First-principles data

Crystal & Symmetry & Case & Theory & Result \\
\hline
orthorhombic BaI2 (001) surface & Pnma & film thickness 5.3 Å & DFT-PBEsol & mean distance to the closest neighbouring atom 3.425 Å; vertical distance between the film's topmost and bottommost nuclei 3.434 Å; smallest interatomic separation 3.425 Å \\
Au & - & slab cut parallel to the (111) plane, thickness ~9 Å, Fe replacing the outermost Au atoms & DFT-PBE & mean distance to the closest neighbouring atom 2.651 Å; separation of the outermost nuclei along the surface normal 6.029 Å; first-neighbor distance from a substitutional site to the film's host atoms 2.591 Å \\
C11b NbSi2 (100) surface & I4/mmm & film thickness 8.2 Å & DFT-PBE & mean distance to the closest neighbouring atom 2.593 Å; vertical distance between the film's topmost and bottommost nuclei 6.367 Å; smallest interatomic separation 2.525 Å \\
β-AlPt (110) surface & - & film thickness 13.0 Å & DFT-PBEsol & mean distance to the closest neighbouring atom 2.600 Å; vertical distance between the film's topmost and bottommost nuclei 10.93 Å; smallest interatomic separation 2.520 Å \\
beta-Si3N4 (0001) surface & P6_3/m & film thickness 4.3 Å & DFT (LDA) & mean distance to the closest neighbouring atom 1.658 Å; vertical distance between the film's topmost and bottommost nuclei 3.576 Å; smallest interatomic separation 1.602 Å \\
NbAs2 & C2/m & (100) surface, 8.1 Å film & DFT-PBEsol & mean distance to the closest neighbouring atom 2.615 Å; vertical distance between the film's topmost and bottommost nuclei 6.354 Å; smallest interatomic separation 2.567 Å \\
D022 VNi3 (100) surface & I4/mmm & film thickness 7.0 Å & DFT-PBEsol & mean distance to the closest neighbouring atom 2.392 Å; vertical distance between the film's topmost and bottommost nuclei 5.203 Å; smallest interatomic separation 2.372 Å \\
monoclinic Ni3Cd2Sn2 (001) surface & C2/m & film thickness 4.9 Å & DFT-PBE & mean distance to the closest neighbouring atom 2.572 Å; vertical distance between the film's topmost and bottommost nuclei 3.031 Å; smallest interatomic separation 2.532 Å \\
tetragonal Y2BiO2 (101) surface & I4/mmm & film thickness 11.1 Å & DFT-PBEsol & mean distance to the closest neighbouring atom 2.384 Å; vertical distance between the film's topmost and bottommost nuclei 9.723 Å; smallest interatomic separation 2.086 Å \\
orthorhombic AuCdSn8 (010) surface & C222 & film thickness 11.8 Å & DFT-PBEsol & mean distance to the closest neighbouring atom 2.845 Å; vertical distance between the film's topmost and bottommost nuclei 8.768 Å; smallest interatomic separation 2.759 Å \\
wurtzite GaP (10-10) surface & - & film thickness 13.5 Å & DFT-PBE & mean distance to the closest neighbouring atom 2.349 Å; vertical distance between the film's topmost and bottommost nuclei 11.64 Å; smallest interatomic separation 2.271 Å \\
M'-YTaO4 & P2/c & (010) surface, 16.6 Å film & DFT-PBE & mean distance to the closest neighbouring atom 1.978 Å; vertical distance between the film's topmost and bottommost nuclei 15.68 Å; smallest interatomic separation 1.855 Å \\